Calculated properties

Ir3Rh3Pt2Al8 (Fmm2) (Fmm2 order with 71% unlike pairs) was studied in LDA+SOC (remark: doubtful: it includes the strain energy of another functional's geometry), where its E − E(Fmm2 order, 57% unlike pairs) equals -4.384 meV atom⁻¹.